Computed values

monoclinic HfO₂, pair made of Ca at the Hf position and Cu in an interstitial position, net charge +1 e; r²SCAN; Hf Bader charge (one atom, 3.9 Å from the defect center): 2.61 e; O Bader charge (one atom, 4.1 Å from the defect center): -1.36 e; O Bader charge (one atom, 5.4 Å from the defect center): -1.34 e; O Bader charge (one atom, 5.7 Å from the defect center): -1.34 e